crystal; space group; case; method; result
SiO2; P6522; +1.5% uniaxial strain along [0001], other dimensions held; GGA-PBEsol; "average nearest-neighbor distance 1.618 angstrom; d_min(O–first shell) 1.618 angstrom; maximum first-shell O–neighbour separation r_max 1.618 angstrom"
NiMnP2S6; C2; +2.4% biaxial strain in the (001) plane, other dimensions held; rev-vdW-DF2; "average nearest-neighbor distance 2.154 angstrom; d_min(S–first shell) 2.060 angstrom; maximum first-shell S–neighbour separation r_max 2.063 angstrom"
NbV; Cmmm; +0.75% shear strain between [100] and [001]; GGA-PBE; "average nearest-neighbor distance 2.661 angstrom; d_min(V–first shell) 2.661 angstrom; maximum first-shell V–neighbour separation r_max 3.210 angstrom"
Re7W; Pmmm; +3% uniaxial strain along [100], other dimensions held; GGA-PBEsol; "average nearest-neighbor distance 2.733 angstrom; d_min(W–first shell) 2.755 angstrom; maximum first-shell W–neighbour separation r_max 2.836 angstrom"
γ-InSe; R3m; +2% uniaxial strain along [11-20], other dimensions held; PBE+D3(BJ); "average nearest-neighbor distance 2.667 angstrom; d_min(In–first shell) 2.666 angstrom; maximum first-shell In–neighbour separation r_max 2.801 angstrom"
HfSeTe; -; ultrathin sheet, on the lattice of MoSeTe; GGA-PBEsol; "average nearest-neighbor distance 2.665 angstrom; separation of the outermost nuclei along the surface normal 4.104 angstrom; average Hf-site bond length (8 nearest neighbors) 2.865 angstrom"
HfTiSi4; Amm2; +3.6% shear strain between [010] and [100]; GGA-PBE; "average nearest-neighbor distance 2.507 angstrom; d_min(Ti–first shell) 2.570 angstrom; maximum first-shell Ti–neighbour separation r_max 2.802 angstrom"
ordered Ta5Ge2.5Si0.5; Fmm2; +2.4% biaxial strain in the (001) plane, other dimensions held; GGA-PBEsol; "average nearest-neighbor distance 2.640 angstrom; d_min(Ge–first shell) 2.520 angstrom; maximum first-shell Ge–neighbour separation r_max 3.056 angstrom"